Calculated properties

Task: estimate the PBEsol ΔSCF on r2SCAN+rVV10 geometries result for a surface Hf atom (bonded to 6 O, and to O of the adsorbate; 2.0 Å below the adsorbate-free surface's top heavy atom) beside intact adsorbed acetone on HfO₂(1̄11) (monoclinic, hydroxylated, 2.3 terminal OH nm⁻² + 2.3 bridging OH nm⁻²) (θ = 0.76 nm⁻²) (remark: its lab check passed, but had no case like this; a bond of the surface opens; less sure for a transition metal in a compound).
Answer: ΔEB(Hf 4f7/2) relative to the substrate line -0.03 eV